InGa5P3As3 [Pmm2]
functional: DFT (PBEsol)
remark: without LO-TO splitting
highest phonon wavenumber at q = 0 (without LO–TO splitting): 366 cm-1

Pt3Ag5 [Cmmm]
functional: DFT (PBEsol)
remark: without LO-TO splitting
highest phonon wavenumber at q = 0 (without LO–TO splitting): 193 cm-1

NaAgCrO4 [I-4]
functional: PET-MAD-S 1.6 (machine-learned potential)
remark: without LO-TO splitting
highest phonon wavenumber at q = 0 (without LO–TO splitting): 875 cm-1

Cs2CeI6 [Fm-3m]
functional: DFT (r2SCAN)
remark: without LO-TO splitting
highest phonon wavenumber at q = 0 (without LO–TO splitting): 164 cm-1

Cu4Al4Se7S [Imm2]
functional: PET-MAD-S 1.6 (machine-learned potential)
remark: without LO-TO splitting
highest phonon wavenumber at q = 0 (without LO–TO splitting): 401 cm-1

Mg5SSe4 [Immm]
functional: DFT (PBEsol)
remark: without LO-TO splitting
highest phonon wavenumber at q = 0 (without LO–TO splitting): 312 cm-1

Pt5Zn3 [Cmmm]
functional: MACE-MPA-0 (machine-learned potential)
remark: without LO-TO splitting
highest phonon wavenumber at q = 0 (without LO–TO splitting): 194 cm-1

C3H9ISn [P21/m], at 3 gigapascals
functional: r2SCAN+D3(BJ)
remark: without LO-TO splitting
highest phonon wavenumber at q = 0 (without LO–TO splitting): 3206 cm-1

Pb3HgS2Se2 [R3m]
functional: PET-MAD-S 1.6 (machine-learned potential)
remark: without LO-TO splitting
highest phonon wavenumber at q = 0 (without LO–TO splitting): 226 cm-1

HfPSe [Immm]
functional: PET-OMat-S (machine-learned potential)
remark: without LO-TO splitting
highest phonon wavenumber at q = 0 (without LO–TO splitting): 340 cm-1

WPd4Ag [Pmmm]
functional: EAM (force field)
remark: without LO-TO splitting
highest phonon wavenumber at q = 0 (without LO–TO splitting): 191 cm-1

Ag2SrSnSe4 [I-42m]
functional: PET-MAD-S 1.6 (machine-learned potential)
remark: without LO-TO splitting
highest phonon wavenumber at q = 0 (without LO–TO splitting): 230 cm-1